Computed values

| crystal | system | method | remark | average F adsorption energy referenced to gaseous HF less half a H$_{2}$ molecule, negative if exothermic [eV] |
|---|---|---|---|---|
| layer of atomic F on the Mo(100) surface | 10.1 F atoms/nm² | r2SCAN+rVV10 on rescaled rev-vdW-DF2 geometries | the same calculation in rev-vdW-DF2 missed its lab check on pure metals | -1.81 |